DFT results

Crystal & Method & Remark & Dissociation energy at 0 K [eV] \\
\hline
Ga(AsH3)⁻ formation by gas-phase elimination of atomic H from GaH(AsH3)⁻ & ωB97M-V//ωB97X-D3(BJ) & not checked against measurements & 2.69 \\
cleavage of free RhBr(CO)3⁺ into Rh(CO)3 and Br with the charge retained on the Br fragment & ωB97M-V//ωB97X-D3(BJ) & not checked against measurements & 6.03 \\